HfPd6Al in Cmmm, Cmmm order | r2SCAN meta-GGA | D_calc 11.54 g/cc | ⟨dNN⟩ 2.725 Å | cell length a 5.574 Å | lattice constant b 16.77 Å | lattice parameter c 7.793 Å
Ag2HgGeS2Te2 in C2 | r2SCAN meta-GGA | D_calc 6.103 g/cc | ⟨dNN⟩ 2.480 Å
B2 Cd1 Te4 in I422 | GGA-PBEsol | D_calc 6.240 g/cc | ⟨dNN⟩ 2.411 Å | cell length a 7.613 Å | lattice parameter c 5.918 Å | average nearest-neighbor distance at the 8-coordinate Cd site 3.218 Å
Sc2AuTl in P4/mmm | r2SCAN meta-GGA | D_calc 9.606 g/cc | ⟨dNN⟩ 2.979 Å | cell length a 3.443 Å | lattice parameter c 7.165 Å | average nearest-neighbor distance at the 14-coordinate Tl site 3.276 Å